Calculated properties

r2SCAN+rVV10 run on Lu₂GeTe [R3̄m, rhombohedral] finished: density = 8.95 g/cm³, formation energy ΔEcp relative to the most competing phases = -42 meV per atom, cohesive energy = 5.21 eV atom⁻¹, D(EF) = 0.11 per eV per atom
DFT (r2SCAN) run on BaZn₃Sn [I4mm, tetragonal] finished: density = 6.34 g/cm³, formation energy ΔEcp relative to the most competing phases = 78 meV per atom, cohesive energy = 2.30 eV atom⁻¹, D(EF) = 0.38 per eV per atom
r2SCAN+rVV10 run on NaLiBi [Pmmn] finished: density = 5.39 g/cm³, formation energy ΔEcp relative to the most competing phases = 7 meV per atom, cohesive energy = 2.29 eV atom⁻¹, D(EF) = 0.19 per eV per atom
DFT (r2SCAN) run on Nd₃FeGaSe₇ [P6₃, hexagonal] finished: density = 6.15 g/cm³, formation energy ΔEcp relative to the most competing phases = 4 meV per atom
DFT (r2SCAN) run on ordered Ga₀.₇₅Al₀.₂₅P [I4̄2m, tetragonal] finished: density = 3.68 g/cm³, formation energy ΔEcp relative to the most competing phases = 3 meV per atom, cohesive energy = 3.79 eV atom⁻¹
r2SCAN+rVV10 run on ordered CdTe₀.₅S₀.₅ [P4̄m2, tetragonal] finished: density = 5.40 g/cm³, formation energy ΔEcp relative to the most competing phases = 39 meV per atom, cohesive energy = 2.67 eV atom⁻¹
DFT (r2SCAN) run on NaLa2IrO6 [P21/c] finished: density = 7.32 g/cm³, formation energy ΔEcp relative to the most competing phases = -24 meV per atom, cohesive energy = 5.82 eV atom⁻¹
DFT (r2SCAN) run on Ti₆NbRh₅ [Immm, orthorhombic] finished: density = 8.27 g/cm³, formation energy ΔEcp relative to the most competing phases = -16 meV per atom, cohesive energy = 5.87 eV atom⁻¹, D(EF) = 0.59 per eV per atom
DFT (r2SCAN) run on triclinic CaGe₂O₅ finished: density = 4.85 g/cm³, formation energy ΔEcp relative to the most competing phases = -11 meV per atom, cohesive energy = 5.29 eV atom⁻¹ [observed: CaGe2O5 (phase not stated): density = 4.86 g/cm³]
DFT (r2SCAN) run on orthorhombic zinc tin nitride [Pna2₁, orthorhombic] finished: density = 6.53 g/cm³, formation energy ΔEcp relative to the most competing phases = -69 meV per atom, cohesive energy = 3.64 eV atom⁻¹
r2SCAN+rVV10 run on pyrargyrite Ag3SbS3 [R3c] finished: density = 5.85 g/cm³, formation energy ΔEcp relative to the most competing phases = 15 meV per atom, cohesive energy = 3.26 eV atom⁻¹ [observed: density = 5.8 g/cm³ (pyrargyrite)]
DFT (r2SCAN) run on Zr3S4 [C2/m] finished: density = 4.79 g/cm³, formation energy ΔEcp relative to the most competing phases = 45 meV per atom, cohesive energy = 5.95 eV atom⁻¹, D(EF) = 0.45 per eV per atom
DFT (r2SCAN) run on Pd₅TlSe [P4/mmm, tetragonal] finished: density = 11.47 g/cm³, formation energy ΔEcp relative to the most competing phases = 3 meV per atom, cohesive energy = 3.85 eV atom⁻¹, D(EF) = 0.45 per eV per atom
r2SCAN+rVV10 run on Sr3Sc2O6 [I4/mmm] finished: density = 4.56 g/cm³, formation energy ΔEcp relative to the most competing phases = 43 meV per atom, cohesive energy = 6.26 eV atom⁻¹
r2SCAN+rVV10 run on BaHfN₂ [P4/nmm, tetragonal] finished: density = 8.05 g/cm³, formation energy ΔEcp relative to the most competing phases = -111 meV per atom, cohesive energy = 6.27 eV atom⁻¹
r2SCAN+rVV10 run on Ti4CN2 [Cmcm] finished: density = 5.22 g/cm³, formation energy ΔEcp relative to the most competing phases = 89 meV per atom, cohesive energy = 6.76 eV atom⁻¹, D(EF) = 0.27 per eV per atom